Calculated properties

Na2YMoF8 (#10) by r2SCAN+U -> electron effective mass for density of states calculations 9.4 mₑ, effective density of states at the conduction band edge at 300 K 7.3e+20 per cm³, spacing of the two lowest conduction bands in the spin channel of the CBM 0.28 eV, effective mass (holes) 17 mₑ, valence band DOS mass 20 mₑ, N_v at 300 K 2.2e+21 per cm³
Rh6Ir2Cu (#12) by r2SCAN meta-GGA -> reflectivity at 450 nm 76 %, reflectivity at 550 nm 79 %, reflectivity at 633 nm 80 %, reflectivity at 650 nm 81 %